Computed values

Hf2PtCu3 (P4mm)
functional: DFT-r2SCAN
Weiss constant θ: 61 K